Calculated properties

When the Al vacancy on Al-terminated D022 Al3Nb(001) (ideal cut, lowest-energy termination) is calculated with DFT (r2SCAN) (remark: not checked against measurements; uses lower magnetic states in which it wasn't relaxed; this ideal face wouldn't be stable in equilibrium), the effective formation energy (against the bulk, stoichiometric crystal at 300 °C) is -0.25 eV.
We ran one-shot HSE06 on r2SCAN+rVV10 orbitals and geometries on a substrate-free ultrathin film of anatase-type TiO2 (parent space group I41/amd, (001) orientation, 6 cation layers) (2×2 cell, with 3 × (O replaced by 2 F) on each face per 57 Å² cell) (remark: not checked against measurements; one-shot gaps come out too wide in this compound; the k-mesh can miss a band edge) and found that its electron affinity (mean of both faces) is 5.58 eV and its calculated band gap (counting any surface states) is 4.11 eV.
We ran DD-RSH-CAM on the C_{N} defect in wurtzite AlN in P63mc (remark: a charge may not be stable; this method missed its lab check) and found that its transition level above valence band (+4/+3) is 0.81 eV and its transition level below conduction band (+4/+3) is 5.58 eV.
When normal Hf-O bond near the interface of a-HfO2 on a-InGaZnO4 (1.5 Å into the amorphous HfO2 from interface 2, total charge 0, reaction: Hf-O + H2 → Hf-H + H-O) is calculated with r2SCAN + harmonic transition-state theory (remark: one path at one site in one model; more than one step, with one saddle converged; only H's modes are counted, with one too many at the saddle; no tunnelling; not checked against measurements), the kinetic isotope effect on the forward rate, hydrogen over deuterium (at 125 °C) is 0.9, the kinetic isotope effect on the forward rate, hydrogen over deuterium (at 400 °C) is 1.0, the kinetic isotope effect on the reverse rate, hydrogen over deuterium (at 125 °C) is 1.6 and the kinetic isotope effect on the reverse rate, hydrogen over deuterium (at 400 °C) is 1.2.
We ran PBEsol ΔSCF on r2SCAN+rVV10 geometries on an O atom (in C4H9Cl2HfO; bonded to C and Hf; accepting an H bond from O) of the adsorbed product of the step O-HfCl3* + tBuOH → O-HfCl2(OtBu)* + HCl (earlier: HfCl4 binds at O-H and loses Cl as HCl) on α-cristobalite SiO2(101) with 4.9 single silanols per nm² (coverage 0.61 per nm²) (remark: its lab check passed, but had no case like this; the product may have lower forms) and found that its core-level O 1s binding energy (from the vacuum level of the adsorbate-free surface, calibrated to one measured line) is 537.04 eV and its core-level O 1s binding-energy shift (relative to the substrate's own line) is -0.91 eV.
When the (22-45) twin interface in MoP (WC type) is calculated with DFT (r2SCAN), the radius of the largest interstitial hole, to the nearest nucleus is 2.13 Å.
We ran ωB97M-V//ωB97X-D3(BJ) on the gas-phase electron-impact dissociative ionization C2H5I + e⁻ → I⁺ + C2H5 + 2e⁻ (parent molecule: iodoethane) and found that its thermochemical threshold energy at 0 K is 12.60 eV.
When the ALD surface step ScCl* + H* → Sc* + HCl* on the Al/Sc-terminated Al3Sc(111) slab is calculated with rev-vdW-DF2 (remark: this method puts whole depositions too far uphill), the reaction energy (each species adsorbed separately) is 2.80 eV.
We ran scalar-relativistic Hartree-Fock on the Sn + I system (two neutral atoms in free space) (lowest state found, head-on (180° c.m. scattering), c.m. energies) (remark: not checked against measurements) and found that its distance of closest approach (at 1000 eV) is 0.743 Å and its distance of closest approach (at 3000 eV) is 0.533 Å.
We ran RPBE on the O_{i} defect in cubic Co in Fm-3m (FM, lowest-energy site, O coordinated by 6 Co) and found that its shortest O-Co distance is 1.94 Å and its distance of O from the nearest ideal Co site is 1.78 Å.
When an O atom (bonded to 1 In, 1 Ga and 1 Zn at 1.83 to 2.12 Å) in amorphous multicomponent oxide with In, Ga and Zn cations in a mole ratio of 4:1:1 (defect-free, melt-quenched sample 1) is calculated with r2SCAN with semicore states (remark: such values missed their lab check; a learned potential made the glass), the quadrupole coupling C_Q of ¹⁷O is 4.60 MHz.
We ran r2SCAN+rVV10 on the band of the rock of NH2 bonded to Si (the 3rd highest in wavenumber of 3 such; one mode per cell) at the reacting site after the step N-H* + Hf(NMe2)4 → N-Hf(NMe2)3* + HNMe2 on β-Si3N4(0001) with NH2 and NH coverages of 6.0 and 6.0 nm⁻² (1.5 nm² surface cell) (remark: not checked against measurements; the product may have lower forms; less sure, as it couples to atoms that were held) and found that its infrared intensity (per cell, field normal to the surface) is 1.7 km/mol.
We ran B2GP-PLYP-D3(BJ)//ωB97X-D3(BJ) on gaseous Ru(acac)3 (name: tris(acetylacetonato)ruthenium) (remark: not checked against measurements) and found that its vertical ionization energy is 6.63 eV, its adiabatic ionization energy is 6.41 eV, its vertical electron affinity is 1.46 eV, its adiabatic electron affinity is 1.64 eV and its anion vertical detachment energy is 1.80 eV.
When a Zn atom (bonded to 4 O; 3.60 Å from the defect) at an O vacancy holding one H (charge +1; as H on metal; the missing O was bonded to 2 In and 2 Zn; nearest metals In at 1.9 Å, Zn at 2.5 Å, In at 2.6 Å, Zn at 3.0 Å and Zn at 3.4 Å) in amorphous multicomponent oxide with In, Ga and Zn cations in a mole ratio of 1:1:2 is calculated with LAK on r2SCAN geometries (remark: such values missed their lab check; a learned potential made the glass), the quadrupole coupling C_Q of ⁶⁷Zn is 20.3 MHz.
We ran r2SCAN ΔSCF on Ge on Si's site next to In on Si's site in diamond cubic Si in Fd-3m (charge -1, atom: Si with 3 Si at 2.33 Å and 1 In at 2.51 Å, 2.5 Å from the defect) (remark: such values missed their lab check; one k-point can split like atoms by about 0.3 eV; the frozen core may make Si's shifts 10 to 20% too large) and found that its core-level Si 2p binding-energy shift (relative to the perfect crystal) is -0.83 eV, its initial-state part of the Si 2p shift (relative to the perfect crystal) is -0.78 eV and its final-state (screening) part of the Si 2p shift (relative to the perfect crystal) is -0.05 eV.
When the removal of one surface atom as RuOF4(g) on Ru(0001) with O preadsorbed in 25% of the hcp hollows (2×2) after an uptake of 15.9 × 10¹⁴ F atoms/cm² (1.01 nm² supercell) is calculated with RPBE//r2SCAN+rVV10 (remark: not checked against measurements; a rebuilt layer, which a real surface needn't reach; an upper bound), the removal energy (at the easiest site found, with any ligands taken from the surface) is 1.03 eV.
We ran transition-state theory on optB88-vdW//r2SCAN+rVV10 on the reaction Ru(EtCp)2 → Ru(EtCp)* + EtCp* (Ru(EtCp)2 = bis(ethylcyclopentadienyl)ruthenium) at a full inhibitor layer of acetic acid (bound by AcOH → C2H3O* + O* + ½ H2; 3.9 per nm²) on clean (110) facet of Mo (cell footprint 1.54 nm², gas pressure set to 10 Pa) (remark: not checked against measurements; from a constrained structure, not a true saddle; the top may be a constrained point on the way into the layer; with estimated vibrations) and found that its log10 of the rate constant of the reaction from the adsorbed state in s⁻¹ (250 °C) is -9.8.
We ran LC-ωPBE + transition-state theory with a kT/h prefactor on a Ge dangling bond (backed by two Si and one Ge) near the interface of SiO2 on relaxed Si0.25Ge0.75(001) (0.9 Å into the Si0.25Ge0.75 from interface 1, total charge 0, reaction: Ge• + H2 → Ge-H + H) (remark: one path at one site in one model; the released atom ends up bonded, not free; the same calculation in HSE06 missed its lab check) and found that its log10 of the zero-point-corrected forward rate per second (at 125 °C) is 0.3 and its log10 of the zero-point-corrected forward rate per second (at 400 °C) is 5.7.
We ran PBEsol on rescaled r2SCAN geometries on a freestanding 0.99-nm-thick (110)-oriented thin film of tetragonal Al2Cu in I4/mcm ([001] transport at 300 K, 9-atomic-layer slab with two Al-terminated surfaces, each cleaved 1.35 Å above the underlying Al layer, top side carrying an ordered H adlayer of 4.9 × 10¹⁴ atoms/cm²) (remark: not checked against measurements) and found that its ballistic conductance per width is 8.86 G₀/nm, its ballistic conductance per cross-sectional area is 0.692 ×10¹⁵ S/m², its ratio to the bulk's ballistic conductance per area is 0.605, its ratio to the bulk's conductivity (at the same constant relaxation time) is 0.393 and its ratio to the clean film's ballistic conductance (along the same crystal direction) is 0.747.
We ran transition-state theory on r2SCAN+rVV10 on the reaction EtOH → OEt* + H* (by O-H scission; EtOH = ethanol) on amorphous MoO3 with 4.1 OH per nm² (a model of molybdenum's native oxide) (1.46 nm² cell, gas at 10 Pa) (remark: this method missed its lab check on sticking probabilities; a lower path may exist; one patch of a glass that a learned potential made; the product can fall back, so it assumes a further step that takes 1 s; with estimated vibrations) and found that its log10 of the net rate per site in s⁻¹, ignoring competing reactions (150 °C) is -4.5, its log10 of the net rate per site in s⁻¹, ignoring competing reactions (250 °C) is -5.9, its log10 of the net rate per site in s⁻¹, ignoring competing reactions (350 °C) is -7.2 and its log10 of the net rate per site in s⁻¹, ignoring competing reactions (450 °C) is -8.0.
We ran RPBE on rescaled r2SCAN geometries on the Mn_Cu-H_i pair in cubic Cu in Fm-3m (cell with 108 lattice sites, defect–defect distance 4.01 Å, 1 bridging host atom, H 6-fold coordinated to Cu) (remark: not checked against measurements) and found that its binding energy (positive if they attract) is 0.015 eV.
When the reaction GeH2* → GeH* + H* (decomposition of an adsorbed fragment; the group's H moves to a surface Ge atom that is bonded to its site) bridging neighbouring atoms of two dimers in one row (Ge and Ge) on otherwise bare Si(001)-2×1 with a single-atomic-layer Ge termination (2.36 nm² supercell) is calculated with transition-state theory on rev-vdW-DF2//r2SCAN+rVV10 (remark: r2SCAN+rVV10 missed its lab check on barriers; a lower path may exist; the reference surface relaxed to a lower form), the log10 of the rate constant of crossing the barrier in s⁻¹ (400 °C) is 6.5, the log10 of the rate constant of crossing the barrier in s⁻¹ (600 °C) is 8.1, the log10 of the rate constant of crossing the barrier in s⁻¹ (800 °C) is 9.0 and the log10 of the rate constant of crossing the barrier in s⁻¹ (1000 °C) is 9.7.
When the reaction O-H* + MoCl5 → O-MoCl4* + HCl at a full inhibitor layer of aniline (bound by aniline + OH* → C6H6N* + H2O; 4.5 per nm²) on a-Al2O3 with a surface OH coverage of 7.2 per nm² (cell footprint 1.11 nm², gas pressure set to 10 Pa) is calculated with transition-state theory on rev-vdW-DF2//r2SCAN+rVV10 (remark: not checked against measurements; from a constrained structure, not a true saddle; one patch of a glass that a learned potential made; the slab has a lower form; with estimated vibrations), the log10 of the rate constant of the reaction from the adsorbed state in s⁻¹ (400 °C) is -22.2.
We ran r2SCAN-D4//ωB97X-D3(BJ) on the gas-phase electron-impact dissociative ionization ReOCl2 + e⁻ → O⁺ + ReCl2 + 2e⁻ (remark: not checked against measurements) and found that its thermochemical threshold energy at 0 K is 20.47 eV.